Formula, Space group, Method, Computed bandgap energy [eV]
SSe3Te2Y4, C2, r²SCAN+SOC, 1.8